Computed values

According to r2SCAN, an O atom (bonded to 3 In and 1 Ga; 3.84 Å from the defect) at interstitial H (charge -1; as H on metal; nearest metals Ga at 1.7 Å, In at 2.3 Å, Ga at 2.9 Å, Ga at 3.2 Å and In at 3.3 Å) in non-crystalline In-Ga oxide of metal composition In:Ga = 3:1 (remark: such values missed their lab check; a learned potential made the glass; usually not the lowest form at this charge) has an electric quadrupole coupling constant C_Q of the O-17 nucleus of -1.60 MHz and a quadrupole asymmetry parameter η of 0.83.

According to rev-vdW-DF2//r²SCAN+rVV10, CoCp2 adsorbed on Si(111), with one CH3 on each top Si atom (coverage 0.87 per nm², intact) (remark: not checked against measurements) has a ΔE_ads (negative means binding) of -0.33 eV.

According to PBEsol, the H-decorated Σ5 (210)[001] symmetric tilt grain boundary in bcc W (areal solute density 1.11 atoms/nm²) (remark: the same calculation in r2SCAN missed its lab check) has a segregation energy at the most stable site, relative to the most stable site in bulk W (negative = bound) of -1.05 eV.

At the ωB97M-V//r²SCAN+rVV10 level, the reaction GeH4(g) + NH2* → NH(GeH3)* + H2(g) (exchange with a surface group; the two bonds swap partners) at a surface Ga atom on otherwise bare GaN(10-10) (neighbouring N site occupied by H, cell area 1.32 nm²) (remark: not checked against measurements) shows a binding energy before reaction (negative if bound) of -0.51 eV, an energy of the separated products relative to the separated reactants of -0.16 eV, an energy change from separated reactants to products still adsorbed on the surface of -0.36 eV and a desorption energy of the volatile product of 0.19 eV.

At the PBE0-D3(BJ) level, the gas-phase reaction GaMe2(StBu) → GaMe2(SH) + Me2C=CH2 (remark: not checked against measurements) shows an activation entropy ΔS‡ at T = 298 K and p = 1 bar for a single step of 39 J/(mol K).

At the PBEsol on r²SCAN+rVV10 geometries level, a free-standing (011) film of 8 cation layers cut from polar orthorhombic (Pca21) Hf0.5Zr0.5O2 (polar axis c, Hf and Zr in alternate planes, with 3 × (O replaced by 2 F) on each face per 37 Å² cell) (remark: not checked against measurements; includes the effect of the field from its faces' net charge) shows an E_form referenced to monoclinic P21/c bulk and free molecular HF and H2O at 0 K of -151.7 meV per cation.

At the r2SCAN level, interstitial palladium (Pd_i) diffusion in CW [P-6m2] (remark: not checked against measurements) shows an in-plane migration barrier, (001) plane of 1.83 eV, an E_m (3D), upper bound of 3.67 eV and a dissolution energy of Pd at the rate-limiting saddle point (reference: bulk palladium) of 13.41 eV.

At the RPBE level, substitutional S on Ni sites at the NiAl(110)/O-terminated α-quartz SiO2(0001) coincidence interface (1 solute per 1.74 nm², 15:8 surface unit cell match, twist angle 30°, SiO2 strain 2.9% and 0.8%) (remark: the same calculation in r2SCAN missed its lab check; an idealized interface, with no sites tried inside the SiO2; the partner has distorted; the fracture surfaces are metastable; a lower, rearranged form isn't counted; the conductor would break within itself first; the bare oxygen-rich face may have a lower form) shows a Rice-Wang embrittlement energy per solute atom, signed negative for embrittlers and positive for cohesion enhancers, solute ending up on the NiAl fracture surface of -1.01 eV.